[r2SCAN] LaY2Al (Immm): interband ε2 (0.5 eV) = 46, interband ε2 (0.75 eV) = 28, interband ε2 (1 eV) = 28, interband ε2 (1.25 eV) = 38, interband ε2 (1.5 eV) = 27, interband ε2 (2 eV) = 22
[r²SCAN+rVV10] C9H19O5P (P-1): electron mass (at 10° from [11−1]) = 0.75 m_e, electron mass (at 8° from [1−10]) = 1.3 m_e, electron mass (at 12° from [111]) = 1.3 m_e
[r²SCAN+rVV10] CdMnSe2 (No. 156): magnetic moment = 0.00 μB/atom
[r2SCAN] PdAu3Ga2 (No. 12): permittivity at 633 nm (ε1) = -16, permittivity at 633 nm (ε2) = 18
[r2SCAN] SrPdCuP2 (No. 119): nearest neighbours (P–P) = 2.29 Å, nearest neighbours (Cu–P) = 2.47 Å, nearest neighbours (Pd–P) = 2.47 Å, nearest neighbours (Sr–P) = 3.16 Å
[r2SCAN] Li2PbP2O7 (No. 155): nearest neighbours (P–O) = 1.52 Å, nearest neighbours (Li–O) = 1.85 Å, nearest neighbours (Pb–O) = 2.58 Å
[r²SCAN+rVV10] CsCoUSe3 (No. 11): magnetic moment = 0.00 μB/atom
[r²SCAN+rVV10] Rb4KBr5 (No. 71): formation energy = -1.98 eV/atom